Computed values

r²SCAN+rVV10 run on Na2Ir(OH)6 [P-1] finished: nearest neighbours (O–H) = 0.97 Å, nearest neighbours (Ir–O) = 1.99 Å, nearest neighbours (Na–O) = 2.32 Å
r²SCAN run on allabogdanite (Fe2P) finished: formation energy = -0.32 eV per atom [experiment: Fe2P (P-62m): formation enthalpy = -160.2 kJ/mol (298 K)]
HSE06 run on As2SeS2 [P2_1/c], N_Se finished: transition level above valence band (+1/0) = 0.34 eV, transition level below conduction band (+1/0) = 1.45 eV, transition level above valence band (0/-1) = 0.60 eV, transition level below conduction band (0/-1) = 1.19 eV
r²SCAN run on 2H-WS2 [P6_3/mmc], Mo_W-Cl_S complex finished: transition level above valence band (+1/0) = 0.67 eV
r²SCAN+rVV10 with HSE06 band edges run on Mo2SeS3 [P3m1], Se on S's site, site 1b at 1/3 2/3 0.12, in the growth that favours it most finished: formation energy with Fermi level in mid gap = -0.04 eV
r²SCAN run on (100) SrCa2LaIr surface [P4/mmm], outermost layer SrCa, subsurface CaLaIr and, on the other side, outermost layer CaLaIr, subsurface SrCa finished: mean surface energy = 0.58 J/m², mean tensile surface stress averaged over directions = 0.7 N/m
r²SCAN run on (021) GdBiO4 surface [C2/c], outermost layer half a layer of O, subsurface O, half a layer of O and O, from the bulk band edges finished: electron affinity = 5.33 eV
HSE06 run on (0001) 2H-WSe2 surface, outermost layer Se, subsurface W, from the bulk band edges finished: electron affinity = 3.68 eV [experiment: WSe2 (P63/mmc): electron affinity = 4 eV (n-type)]
r²SCAN with HSE06 band edges run on BiMgVO5 [P21/c], F on O's site, site 4e at 0.24 0.03 0.98, in the growth that favours it most (remark: further charges may be stable) finished: formation energy with Fermi level at valence band top (charge +1) = -2.20 eV, formation energy with Fermi level at valence band top (charge 0) = 0.87 eV
r²SCAN run on (110) cubic Laves phase YAl2 surface, outermost layer Al, subsurface YAl and, on the other side, outermost layer YAl, subsurface Al finished: mean surface energy = 1.51 J/m², mean tensile surface stress averaged over directions = 0.9 N/m
r²SCAN run on (10-10) Zr4GaC3 surface [P6_3/mmc], outermost layer Ga (out of Zr2GaC2), subsurface 2 Zr (out of Zr4C2), 2 C (out of Zr2GaC2), Zr2Ga (out of Zr2GaC2), Zr2C2 (out of Zr4C2), Zr2C2 (out of Zr2GaC2) and Zr2GaC2 finished: surface energy = 1.93 J/m²
HSE06 run on ZnInGaO4 [R3m], Gd on Zn's site (remark: further charges may be stable; 4f levels left out) finished: transition level above valence band (+1/0) = 3.00 eV, transition level below conduction band (+1/0) = 0.03 eV